Computed values

Crystal & System & Functional & Remark & Nearest-neighbor Si-O distance (charge state +4) [Å] \\
\hline
normal spinel MgAl$_2$O$_4$ & Si interstitial defect & HSE06 & the guest may have taken a host atom's site & 1.76 \\